DFT results

Compound & System & Functional & Remark & Result \\
\hline
bare m-HfO$_{2}$(-111) surface & ordered monolayer of the carboxylic acid C7H5F9O2 (R-COOH → RCOO* + H*, R = 1H,1H,2H,2H-perfluorohexyl, H* on a surface anion) & r2SCAN+rVV10 on rev-vdW-DF2 geometries & not checked against measurements; a small difference, which magnifies errors & differential reaction energy per molecule from 2.29 to 3.44 molecules/nm² (negative = favorable) -2.4 eV \\
clean Ir(111) & ordered monolayer of the carboxylic acid C7HF5O2 (R-COOH → RCOO* + ½ H2, R = pentafluorophenyl) & r2SCAN+rVV10 on rev-vdW-DF2 geometries & not checked against measurements; a thicker slab probably binds a little more strongly; a small difference, which magnifies errors & differential reaction energy per molecule from 2.62 to 3.14 molecules/nm² (negative = favorable) -2.2 eV; differential reaction energy per molecule from 3.14 to 3.93 molecules/nm² (negative = favorable) -1.7 eV \\
H-terminated Ge(111) (one H per surface Ge atom) & ordered monolayer of the alkene C14H28 (Ge-H* + R-CH=CH2 → Ge-CH2CH2R*, R = dodecyl) & rev-vdW-DF2 & not checked against measurements; a small difference, which magnifies errors & differential reaction energy per molecule from 3.61 to 4.81 molecules/nm² (negative = favorable) -2.5 eV \\
clean Rh(111) & ordered monolayer of the thiol C11H25NS (R-SH → RS* + ½ H2, R = 11-aminoundecyl) & rev-vdW-DF2 & not checked against measurements; a small difference, which magnifies errors & differential reaction energy per molecule from 4.02 to 4.60 molecules/nm² (negative = favorable) -2.1 eV; differential reaction energy per molecule from 4.60 to 5.36 molecules/nm² (negative = favorable) -2.3 eV \\
clean β-Ga$_{2}$O$_{3}$(010) slab & ordered monolayer of the phosphonic acid C10H6F17O3P (R-PO(OH)2 → RPO3H* + H*, R = 1H,1H,2H,2H-perfluorodecyl, H* on a surface anion) & rev-vdW-DF2 & not checked against measurements; the uncoated surface has a lower, rebuilt form; a small difference, which magnifies errors; at one density or more, protons moved, so the layer isn't quite the equation's product; at one density or more, includes a rearrangement of the surface & differential reaction energy per molecule from 1.46 to 2.91 molecules/nm² (negative = favorable) -3.9 eV \\
bare GaN(10-10) & ordered monolayer of the phosphonic acid C11H26NO3P (R-PO(OH)2 → RPO3H* + H*, R = 11-aminoundecyl, H* on a surface anion) & BEEF-vdW on rev-vdW-DF2 geometries & not checked against measurements; a small difference, which magnifies errors; at one density or more, protons moved, so the layer isn't quite the equation's product & differential reaction energy per molecule from 2.43 to 3.04 molecules/nm² (negative = favorable) -5.5 eV; differential reaction energy per molecule from 3.04 to 4.06 molecules/nm² (negative = favorable) -2.3 eV \\
bare tetragonal SrTiO3(001), SrO-ended & ordered monolayer of the thiol C8H18S (R-SH → RS* + H*, R = octyl, H* on a surface anion) & BEEF-vdW on rev-vdW-DF2 geometries & not checked against measurements; a small difference, which magnifies errors; at one density or more, protons moved, so the layer isn't quite the equation's product & differential reaction energy per molecule from 3.30 to 4.95 molecules/nm² (negative = favorable) -0.9 eV \\
bare m-ZrO$_{2}$(001) surface & ordered monolayer of the phosphonic acid C10H6F17O3P (R-PO(OH)2 → RPO3H* + H*, R = 1H,1H,2H,2H-perfluorodecyl, H* on a surface anion) & rev-vdW-DF2 & not checked against measurements; the surface may rebuild to a lower form; a small difference, which magnifies errors; at one density or more, protons moved, so the layer isn't quite the equation's product; at one density or more, includes a rearrangement of the surface; at one density or more, the reference surface relaxed to a lower form & differential reaction energy per molecule from 1.86 to 2.48 molecules/nm² (negative = favorable) -3.3 eV \\
bare m-WO$_{3}$(001) surface & ordered monolayer of the phosphonic acid C6H2F5O3P (R-PO(OH)2 → RPO3H* + H*, R = pentafluorophenyl, H* on a surface anion) & r2SCAN+rVV10 on rev-vdW-DF2 geometries & not checked against measurements; a small difference, which magnifies errors; at one density or more, protons moved, so the layer isn't quite the equation's product & differential reaction energy per molecule from 1.84 to 3.69 molecules/nm² (negative = favorable) -2.5 eV \\
bare rutile SnO$_{2}$(110) & ordered monolayer of the sulfonic acid C10H5F17O3S (R-SO3H → RSO3* + H*, R = 1H,1H,2H,2H-perfluorodecyl, H* on a surface anion) & BEEF-vdW on rev-vdW-DF2 geometries & not checked against measurements; sensitive to the slab's thickness; a small difference, which magnifies errors & differential reaction energy per molecule from 1.86 to 2.33 molecules/nm² (negative = favorable) -3.7 eV; differential reaction energy per molecule from 2.33 to 3.11 molecules/nm² (negative = favorable) -1.7 eV \\
bare rutile TiO2(110) & ordered monolayer of the carboxylic acid C9H18O2 (R-COOH → RCOO* + H*, R = octyl, H* on a surface anion) & BEEF-vdW on rev-vdW-DF2 geometries & not checked against measurements; sensitive to the slab's thickness; a small difference, which magnifies errors & differential reaction energy per molecule from 2.61 to 3.49 molecules/nm² (negative = favorable) -1.6 eV \\
bare MgO(100) & ordered monolayer of the thiol C6H6S (R-SH → RS* + H*, R = phenyl, H* on a surface anion) & rev-vdW-DF2 & not checked against measurements; a small difference, which magnifies errors; at one density or more, protons moved, so the layer isn't quite the equation's product & differential reaction energy per molecule from 3.25 to 3.79 molecules/nm² (negative = favorable) -0.8 eV; differential reaction energy per molecule from 3.79 to 4.55 molecules/nm² (negative = favorable) -0.9 eV \\
clean W(110) & ordered monolayer of the thiol C8H18S (R-SH → RS* + ½ H2, R = octyl) & BEEF-vdW on rev-vdW-DF2 geometries & not checked against measurements; a small difference, which magnifies errors & differential reaction energy per molecule from 3.54 to 4.04 molecules/nm² (negative = favorable) -2.1 eV \\
uncovered (0001) surface of the hexagonal phase of La$_{2}$O$_{3}$ & ordered monolayer of the thiol C8H18S (R-SH → RS* + H*, R = octyl, H* on a surface anion) & r2SCAN+rVV10 on rev-vdW-DF2 geometries & not checked against measurements; a small difference, which magnifies errors; at one density or more, includes a rearrangement of the surface & differential reaction energy per molecule from 2.99 to 3.74 molecules/nm² (negative = favorable) -3.3 eV; differential reaction energy per molecule from 3.74 to 4.99 molecules/nm² (negative = favorable) -0.3 eV \\
clean Pt(111) & ordered monolayer of the sulfonic acid C18H38O3S (R-SO3H → RSO3* + ½ H2, R = octadecyl) & r2SCAN+rVV10 on rev-vdW-DF2 geometries & not checked against measurements; a small difference, which magnifies errors; at one density or more, includes a rearrangement of the surface & differential reaction energy per molecule from 3.75 to 4.28 molecules/nm² (negative = favorable) -3.3 eV; differential reaction energy per molecule from 4.28 to 5.00 molecules/nm² (negative = favorable) -1.1 eV \\
(0001) surface of β-Si$_{3}$N$_{4}$ with OH and NH coverages of 6.0 and 6.0 nm⁻² & ordered monolayer of the silanetriol C12H28O3Si (O-H* + R-Si(OH)3 → O-Si(OH)2R* + H2O, R = dodecyl) & optB88-vdW on rev-vdW-DF2 geometries & not checked against measurements; the silanes aren't cross-linked; the uncoated surface has a lower, rebuilt form; a small difference, which magnifies errors & differential reaction energy per molecule from 2.00 to 4.00 molecules/nm² (negative = favorable) -1.5 eV \\